According to DFT-r2SCAN, O on C's site in rock-salt TiC (Fm-3m) (remark: not checked against measurements) has a one third of the trace of the isotropic elastic dipole tensor, Tr(P)/3 (positive if the defect expands the lattice) of -1.3 eV. According to r2SCAN + a Boltzmann size-effect model, epsilon-InNi (P6/mmm) (grain-boundary-free, perfectly rough surfaces (p = 0), orientationally averaged) (remark: not checked against measurements; its bulk resistivity comes from a calculation that missed its lab check) has an electrical resistivity as a 5 nm thin film at 295 K of 44.6 uOhm cm, an electrical resistivity as a 10 nm thin film at 295 K of 31.5 uOhm cm, an electrical resistivity as a 20 nm thin film at 295 K of 24.2 uOhm cm and an electrical resistivity as a 50 nm thin film at 295 K of 19.4 uOhm cm. According to RPBE//rev-vdW-DF2, AlFI2(ads) → AlFI(ads) + I(ads) on RhAl(110) with mixed Al/Rh termination has an apparent activation energy relative to the gas-phase reactant of -1.72 eV. According to scalar-relativistic Hartree-Fock, the Cs–Pb pair (neutral atoms, isolated) (zero of energy at infinitely separated atoms, lowest electronic state obtained) (remark: not checked against measurements; lacks spin-orbit coupling, which matters here) has an energy relative to the separated atoms at R = 1.2 Å of 177.3 eV, an energy relative to the separated atoms at R = 1.3 Å of 121.8 eV, an energy relative to the separated atoms at R = 1.4 Å of 85.34 eV, an energy relative to the separated atoms at R = 1.5 Å of 60.71 eV, an energy relative to the separated atoms at R = 1.6 Å of 43.66 eV and an energy relative to the separated atoms at R = 1.8 Å of 23.09 eV. According to ωB97M-V//ωB97X-D3(BJ), the gas-phase dissociative electron attachment e⁻ + CHF=CH → CHFC + H⁻ (parent molecule: 2-fluorovinyl radical) (remark: not checked against measurements) has a thermochemical threshold at 0 K of 3.18 eV. At the r2SCAN-D4//ωB97X-D3(BJ) level, gaseous ZrF(OH)3 (name: fluorotrihydroxozirconium) (remark: not checked against measurements) shows a vertical IP of 10.63 eV and an adiabatic ionization potential of 10.40 eV. According to rev-vdW-DF2//r2SCAN+rVV10, the reaction MoO2Cl2 → MoO2Cl* + Cl* at a full inhibitor layer of acetylacetone (enol) (bound by Hacac + OH* → C5H7O2* + H2O; 3.3 per nm²) on amorphous HfO2 with 6.7 OH per 100 Å² of surface (1.19 nm² supercell) (remark: not checked against measurements; from a constrained structure, not a true saddle; one patch of a glass that a learned potential made; the top may be a constrained point on the way into the layer) has a transition-state energy relative to the separated reactants of 0.48 eV and an increase in TS energy caused by the inhibitor, relative to the uninhibited surface, each at its best site of 1.83 eV. According to DFT (LDA), La-doped polar orthorhombic Hf0.5Zr0.5O2 (Pca2₁) with La on 12.5% of cation sites and charge-compensating vacancies on 3.12% of O sites ((111) thin film under +2% biaxial strain, one quasirandom Hf14Zr14La4O62 supercell) (remark: not checked against measurements; the polar phase is strongly distorted) has an a lattice parameter of 5.247 Å, a lattice constant b of 5.115 Å and a lattice parameter c of 5.151 Å. At the r2SCAN-D4/SMD//B3LYP-D4 with no outer waters and a literature proton hydration energy level, the aqueous equilibrium H2P2O7²⁻ ⇌ HP2O7³⁻ + H⁺ (ligand, in any protonation state: pyrophosphate) (remark: the same calculation in ωB97M-V/SMD missed its lab check; the method's mean absolute error on like measurements is 3.4 log units) shows a pK_a at 25 °C of 11.7. At the HSE06 + Boltzmann transport with a constant mean free path level, LaRhSi (P213) (r2SCAN structure) (remark: the same calculation in r2SCAN missed its lab check) shows a Hall carrier density at 295 K from the absolute value of the average Hall coefficient of 0.555 ×10²² cm⁻³ and a μ_Hall/ℓ (T = 295 K, MFP ℓ in nm) of 2.97 cm² V⁻¹ s⁻¹. At the B2GP-PLYP-D3(BJ)//ωB97X-D3(BJ) level, the gas-phase dissociative ionization e⁻ + RhCp(NMe3) → Rh(NMe3)⁺ + Cp + 2 e⁻ (remark: not checked against measurements; a ground state's spin is unsure) shows a thermochemical threshold at 0 K of 9.21 eV. At the DFT (LDA) level, polar orthorhombic (Pca21) ZrO2 with Mg on 3.12% of the cation sites and compensating vacancies on 1.56% of the O sites (clamped to the polar phase's (111) plane at +1% biaxial strain, in its own lowest orientation, one quasi-random Zr31MgO63 cell) (remark: not checked against measurements) shows a pseudocubic short-axis length of 5.039 Å, an intermediate-length cell edge in the pseudocubic setting of 5.053 Å and a longest edge of the pseudocubic cell of 5.227 Å. According to r2SCAN+rVV10, HNEtMe adsorbed on bare monoclinic ZrO2(-111) (coverage 0.75 × 10¹⁴ cm⁻², molecular state) has a net charge of the adsorbed species by Bader partitioning of 0.07 e and a ΔE_vac on adsorption of -0.65 eV. According to r2SCAN with a full core hole, an O atom (neighbours Ga at 1.83 Å (which has 4 O), Zn at 2.16 Å (5 O), Zn at 2.18 Å (5 O), In at 2.19 Å (5 O); 3.35 Å from the defect) at an O vacancy (charge +2; the missing O was bonded to 2 In and 2 Zn; nearest metals Zn at 1.7 Å, In at 2.6 Å, Ga at 3.0 Å, Zn at 3.1 Å and Zn at 3.2 Å) in a-In–Ga–Zn–O with cation ratio In:Ga:Zn = 1:1:2 (broadened by 1 eV, energy scale aligned to the experimental peak of ZnO) (remark: such values missed their lab check; a learned potential made the glass; includes a lasting rearrangement of the glass) has an onset energy of the oxygen K-edge NEXAFS spectrum at the 0.25 Mb level of 531.78 eV, an O K-edge XAS centroid (528–548 eV) of 538.32 eV, an O K-edge XAS peak position (1st of 3 peaks) of 534.8 eV, a photon energy of O K-edge absorption peak 2 of 3 of 542.7 eV and an O K-edge XAS peak energy E_peak (3rd of 3) of 544.9 eV. At the DFT-r2SCAN level, a substitutional magnesium impurity at the silicon site paired with a substitutional boron impurity at the silicon site in α-quartz O2Si (P3221) (charge 0, C1 symmetry, local vibrational mode: the 3rd highest of 4, in a phonon gap) (remark: may lie within the host's longitudinal optical band) shows a fractional contribution to the kinetic energy of the mode from one oxygen atom located 1.38 Å from the defect boron of 0.26, a modal KE fraction (nearby Si, higher value of 2) of 0.22, a mode kinetic energy fraction on the defect B of 0.16, a fraction of the mode's kinetic energy on an O atom 1.36 Å from the defect's B (larger fraction of 2 such atoms) of 0.13, a fractional contribution of a nearby silicon atom to the kinetic energy of the mode (lesser of 2 such contributions) of 0.13 and a kinetic energy distribution (KED) fraction for the more weakly contributing of 2 O atoms located 1.36 Å from the defect B of 0.03. At the DFT-HSE06 level, Cl on O's site in amorphous In-Ga-Zn oxide (In:Ga:Zn = 1:2:1) (at an O site originally bonded to Ga at 1.84 Å, Zn at 1.88 Å, Ga at 1.88 Å) (remark: a learned potential made the glass; not checked against measurements; one site in one model; may include the glass's own relaxation; the ion has left its site, so it's more like an interstitial near a neutral vacancy; includes a lasting rearrangement of the glass) shows an Ec − ε(−/+) of -0.88 eV. At the HSE06-D3//r2SCAN+rVV10 level, AlEt3 adsorbed on a free monolayer of MoS2, with one top S in 16 missing (coverage 0.72 per nm², intact) (remark: not checked against measurements; counts from the monomer, though the vapour can be largely dimers) shows an adsorption energy, negative when adsorption is favourable of -1.15 eV. At the PBEsol + Landauer transport level, the bcc W(001) / 8.3 C atoms per nm² / bcc W(001) junction (listed from the bottom up, close-packed rows parallel) (remark: the same calculation in r2SCAN missed its lab check on sharp joins of pure metals; an idealized interface) shows a Sharvin-corrected specific resistance of 1.32 fΩ m², a mean electron reflectivity of 55.9 % and a G/A (Landauer) of 0.4229 ×10¹⁵ S/m². At the LAK ΔSCF on r2SCAN geometries level, an O atom (neighbours Ga at 1.87 Å (which has 4 O), Ga at 1.88 Å (4 O), Zn at 1.91 Å (4 O)) in underdense amorphous InGaZnO4 of density 4.75 g/cm³ (defect-free, melt-quenched sample 5) (remark: not checked against measurements; a learned potential made the glass) shows an O 1s BE shift vs. mean O BE of the defect-free film of 0.84 eV. According to transition-state theory on r2SCAN+rVV10, the reaction Ru(tmm)(CO)3 → Ru(tmm)(CO)2* + CO* (Ru(tmm)(CO)3 = tricarbonyl(trimethylenemethane)ruthenium) at a full inhibitor layer of bis(dimethylamino)dimethylsilane (bound by SiMe2(NMe2)2 → SiC6H17N2* + ½ H2; 1.2 per nm²) on bare Pt(111) (1.67 nm² cell, gas at 10 Pa) (remark: not checked against measurements; with estimated vibrations) has a log10 of the net rate per site in s⁻¹ at 150 °C, ignoring competing reactions of 4.2, a log10 of the net rate per site in s⁻¹ at 250 °C, ignoring competing reactions of 4.2 and a log10 of the net rate per site in s⁻¹ at 350 °C, ignoring competing reactions of 4.1. According to r2SCAN + harmonic transition-state theory, a Si dangling bond (backed by two Si and one O) near the interface of SiO2 on Si(001) (model 3) (0.7 Å into the Si from interface 2, total charge 0, reaction: Si-H → bare Si + H in a nearby bond) (remark: one path at one site in one model; only H's modes are counted; no tunnelling; the same calculation in HSE06 missed its lab check) has a forward kinetic isotope effect, kH/kD, at 125 °C of 2.0, a forward kinetic isotope effect, kH/kD, at 400 °C of 1.7, a reverse H/D kinetic isotope effect at 125 °C of 1.6 and a reverse H/D kinetic isotope effect at 400 °C of 1.5. At the CCSD(T)//ωB97X-D3(BJ) level, the gas-phase dissociation Se(SiH3) → Se + SiH3 (remark: not checked against measurements) shows a dissociation energy at 0 K of 3.08 eV. According to scalar-relativistic ωB97M-V, the B–O pair (neutral atoms, isolated) (head-on approach along the lowest potential curve found, at the stated c.m. energy) (remark: not checked against measurements) has an apsis of the collision at 1 eV of 0.883 Å, an apsis of the collision at 3 eV of 0.861 Å, an apsis of the collision at 10 eV of 0.803 Å, an apsis of the collision at 30 eV of 0.702 Å, an apsis of the collision at 100 eV of 0.539 Å and an apsis of the collision at 300 eV of 0.3495 Å. At the ωB97X-D3(BJ) level, gaseous WCl3(NH2)⁺ (doublet, cation of: amidotrichlorotungsten) shows a zero-point vibrational energy of 0.809 eV, a harmonic frequency of the softest vibrational mode of 56 1/cm and a max. harmonic vib. freq. of 3578 1/cm. According to B2GP-PLYP-D3(BJ)//ωB97X-D3(BJ), gaseous WF2Cl (name: chlorodifluorotungsten) (remark: the doublet is spin-contaminated, so the true gap may differ much) has a doublet–quartet electronic energy gap (ED − EQ) of 0.24 eV. According to r2SCAN+rVV10, yttrium-doped tetragonal Hf0.5Zr0.5O2 (space group P42/nmc) with Y on 6.25% of its cation sites and compensating vacancies on 1.56% of its O sites (zero pressure, one Hf15Zr15Y2O63 SQS) (remark: this method missed its lab check) has a mean strain-clamped static permittivity, electronic plus ionic of 46.2, a smallest principal static relative permittivity, strain-clamped of 20.6, a median principal value of the static relative permittivity tensor, constant strain of 53.6 and a greatest principal value of the static relative permittivity tensor at zero strain change of 64.4. At the TASK level, L12 Rh3Ta (remark: not checked against measurements) shows a ballistic conductance per unit area across the (001) plane of 0.799 ×10¹⁵ S/m², a ballistic conductance per unit area across the (110) plane of 0.773 ×10¹⁵ S/m², a ballistic conductance per unit area across the (111) plane of 0.786 ×10¹⁵ S/m² and a ballistic conductance per area, mean over all planes of 0.787 ×10¹⁵ S/m². According to r2SCAN+rVV10, adsorbed MoCl5 on clean TiN(100) (coverage 0.86 × 10¹⁴ cm⁻², molecular state) has a net charge of the adsorbed species by Bader partitioning of -1.43 e, an adsorption-induced work function change of 2.37 eV and a magnitude of the net Hirshfeld spin moment on the adsorbate of 2.07 μB. At the optB88-vdW//rev-vdW-DF2 level, SiCl(CH3)2(a) → SiClCH3(a) + CH3(a) on the cobalt (0001) surface (remark: the same calculation in rev-vdW-DF2 missed its lab check) shows an activation energy from the adsorbed reactant of 0.63 eV. According to r2SCAN+rVV10, one HF molecule in amorphous SiOCN with 11% H (modelled as Si40O40N18C10H14) (at one cell's lowest site, centred 1.89 Å from the nearest atom of the undisturbed glass, closest contact H to O 1.56 Å, at rest) (remark: the glass is a bond-switching model; for the intact gas, which may also react with the glass) has a net molecular charge (Bader) of -0.05 e, an intramolecular bond length of 0.972 Å, a largest atomic displacement u_max (glass atoms only) of 1.04 Å and a deformation energy of the glass of 0.08 eV. At the HSE06 ΔSCF on r2SCAN geometries level, an oxygen vacancy paired with a substitutional fluorine impurity at the oxygen site in sinoite (N2OSi2) (charge -1, atom: Si with 1 F at 1.77 Å, 3 N at 1.79 to 1.93 Å and 1 Si at 2.44 Å, 1.2 Å from the defect) (remark: such values missed their lab check; the frozen core may make Si's shifts 10 to 20% too large) shows a ΔBE(Si 2p) vs. defect-free bulk of -1.22 eV. At the optB88-vdW//rev-vdW-DF2 level, CH3NCH* → CH3N* + CH* on Al/Ni-terminated NiAl(110) (remark: not checked against measurements) shows a reaction energy with each species adsorbed separately of -0.26 eV.